Q: What does the study of adsorption in HSE06+D4 (starting from r2SCAN+rVV10's structures) give for the (110) surface of rutile SnO2 (P42/mnm)?
A: The HSE06-D4 adsorption energy of CO is -0.64 eV.

Q: What does HSE06 give for cubic K2Sn2O3?
A: The calculated Eg^dir is 1.89 eV and the calculated E_gap with SO coupling is 1.76 eV.